amorphous Ga-Zn oxide (Ga:Zn = 1:1), Ga atom (bonded to 4 O; 3.05 Å from the defect) at an O vacancy (charge +2; the missing O was bonded to 4 Zn; nearest metals Zn at 1.8 Å, Zn at 2.1 Å, Zn at 2.4 Å, Zn at 2.5 Å and Ga at 3.0 Å) by LAK on r2SCAN geometries (remark: such values missed their lab check; a learned potential made the glass) -> nuclear quadrupole coupling constant C_Q of ⁷¹Ga -10.8 MHz
monoclinic ZrO2 (P21/c), Nb on Zr's site next to interstitial F, charge +1, spin 1/2, about C1 symmetry, nucleus: Zr with 7 O at 2.07 to 2.29 Å and 1 F at 2.25 Å, 2.22 Å from the atom with the most spin by HSE06 hybrid DFT (remark: a lower, rearranged state exists) -> e²qQ/h (⁹¹Zr) 25.6 MHz, nuclear quadrupole coupling asymmetry η 0.39, Voronoi atomic spin population ρ -0.003 electrons, atomic s spin population ρ$_s$ (PAW sphere) -0.001 electrons, integrated d spin density inside the atomic PAW sphere -0.003 electrons